Q: What does DFT-PBEsol give for hexagonal ordered SrNi2Mg1.5Zn1.5 in P6/mmm, no. 191?
A: The frequency of the lowest Γ-point optical mode (negative values denote imaginary frequencies) is -38.66 1/cm.

Task: estimate the optB88-vdW result for A15 V3Au (+1.5% (111) biaxial strain, out-of-plane dimension fixed).
Answer: N(E) within ~0.2 eV of EF 1.820 states/eV per atom

Q: What does DFT-HSE06 give for monoclinic Na2ScBiSe2S2 in P2/m, no. 10?
A: The computed energy band gap is 2.43 eV.

Experiment gives KTa0.5Nb0.5O3 (alloy) a refractive index of 2.275 (film, at 488 nm).
Q: What does r2SCAN+D3(BJ)-ATM give for monoclinic ordered KTa0.5Nb0.5O3 in Cm, no. 8 (+1% axial strain in the [001] direction)?
A: The mean clamped-ion dielectric constant is 4.857 and the n_avg (long-wavelength limit, mean over directions) is 2.204.

Task: estimate the rev-vdW-DF2 result for monoclinic Bi3GaS3Te3 in Pm, no. 6.
Answer: average volume per atom 29.5 Å³ per atom

Task: estimate the r2SCAN+SOC result for cubic Ag4SnBi in F-43m, no. 216.
Answer: N(E) within ~0.2 eV of EF 0.383 states/eV per atom

Task: estimate the DFT-HSE06 result for tetragonal AgCdSbS4 in I-4, no. 82.
Answer: formation energy per atom -0.29 eV/atom

Q: What does DFT-r2SCAN give for La2Al in Pnma?
A: The average volume per atom is 30.8 Å³ per atom.

Q: What does DFT-HSE06 give for trigonal ordered In0.5Al0.5P0.5As0.5 in P3m1, no. 156 (-1.5% axial strain in the [1-100] direction) (remark: doubtful)?
A: The electron effective mass m* is 0.13 m_0.

Task: estimate the MS-PBEl result for RhCu2Al4 in Cmmm.
Answer: computed energy band gap 0.00 eV

Q: What does DFT-PBEsol give for tetragonal BaPb3S4 in P4/mmm, no. 123?
A: The average volume per atom is 27.3 Å³ per atom.

Task: estimate the DFT-PBEsol result for rhombohedral sodium zinc fluoride in R3c, no. 161.
Answer: G_Hill 29.62 GPa, Hill-averaged Young's modulus 78.97 GPa, elastic stiffness constant C11 127.7 GPa, elastic stiffness constant C12 67.97 GPa and elastic stiffness constant C13 59.11 GPa

Task: estimate the DFT-r2SCAN result for CdMnTe2 in Cm (-1% biaxial strain in the (001) plane).
Answer: cell parameter a 7.784 Å, unit cell dimension b 4.530 Å, c-axis lattice parameter 7.927 Å, density ρ 5.311 g/cm^3, ⟨dNN⟩ 2.754 Å and minimum first-shell distance around Te 2.734 Å

Q: What does DFT-r2SCAN give for inverse spinel Mg2TiO4 in Imma (+3% biaxial strain in the (010) plane)?
A: The computed energy band gap is 2.82 eV.

Task: estimate the DFT-HSE06 result for tetragonal CaLaNi4As4 in P4/mmm, no. 123.
Answer: bulk modulus K 109 GPa

Task: estimate the DFT-r2SCAN result for orthorhombic Hf2NiSi3 in Fmmm, no. 69.
Answer: N(E) within ~0.4 eV of EF 0.238 states/eV per atom

Q: What does DFT-r2SCAN give for trigonal Hf3B2N in P-3m1, no. 164?
A: The average volume per atom is 13.1 Å³ per atom.

Task: estimate the MS2 result for h-BN in P63/mmc (-3% biaxial strain in the (0001) plane).
Answer: electron effective mass m* 0.53 m_0

Q: What does PET-OMat-S+D3(BJ) (machine-learned potential) give for monoclinic Sc2BiSbTe6 in Cm, no. 8?
A: The frequency of the lowest Γ-point optical mode (negative values denote imaginary frequencies) is 44.02 1/cm.

Q: What does DFT (LDA) give for trigonal sulfur in P3121, no. 152 (remark: doubtful: it relaxed to a cell whose proportions differ from the given one's by over 8%)?
A: The frequency of the lowest Γ-point optical mode (negative values denote imaginary frequencies) is 168.8 1/cm.

Task: estimate the DFT-PBEsol result for Sr2SnH8 in C2/m (+1% biaxial strain in the (001) plane).
Answer: computed energy band gap 2.03 eV

Task: estimate the DFT-r2SCAN result for MnP-type nickel germanide (sheared by +3.6% between the [100] and [001] axes).
Answer: ⟨dNN⟩ 2.325 Å, minimum first-shell distance around Ni 2.298 Å and distance from nickel to the furthest atom in its first coordination sphere 2.843 Å

Q: What does DFT-PBEsol give for tetragonal Co5CuAl4 in P4/mmm, no. 123?
A: The bulk modulus K is 196 GPa.

Q: What does r2SCAN+D3(BJ) give for monoclinic C6H6Se4 in P21, no. 4?
A: The computed Eg^dir is 0.948 eV.

Q: What does mBEEF give for trigonal MgAg2C2O6 in P-3, no. 147?
A: The computed energy band gap is 2.38 eV.

Task: estimate the DFT-PBEsol result for rhombohedral Lu3IrO in R-3c, no. 167.
Answer: average volume per atom 18.2 Å³ per atom

Task: estimate the PBEsol+DMFT result for VFeAs2 in Pmc21.
Answer: maximum PM-phase persistent d-shell moment 1.079 μ_B, max. instantaneous d moment 1.991 μ_B and m*/m_band 2.296

Task: estimate the DFT-PBEsol result for trigonal CrV2MoN4 in P-3m1, no. 164 ((0001) biaxial strain, ε = -1%).
Answer: N(E) within ~0.2 eV of EF 0.371 states/eV per atom, strain energy 4.446 meV atom⁻¹ and average in-plane stress (σxx + σyy)/2 (tensile > 0) -8.109 GPa

Q: What does DFT-r2SCAN give for BaMnAl6 in P4/mmm?
A: The longitudinal sound velocity vl (polycrystalline) is 5.148 km/s, the isotropic aggregate VS is 2.601 km/s and the θD from the mean sound velocity is 314.4 K.

Experimentally, Cu2CdSnS4 (I-42m) has a band gap of 1.38 eV (tetragonal).
Task: estimate the DFT-HSE06 result for stannite copper cadmium tin sulfide.
Answer: computed energy band gap 1.23 eV

Task: estimate the GFN1-xTB (tight binding) result for orthorhombic TaNb2WSe8 in Pmm2, no. 25.
Answer: computed energy band gap 0.00 eV

Q: What does r2SCAN+rVV10 give for monoclinic CrTeBr in C2/m, no. 12?
A: The cell parameter a is 14.25 Å, the unit cell dimension b is 3.777 Å, the c-axis lattice parameter is 6.702 Å, the density ρ is 5.375 g/cm^3, the ⟨dNN⟩ is 2.644 Å and the angle β between the conventional lattice vectors a and c is 117.3 deg.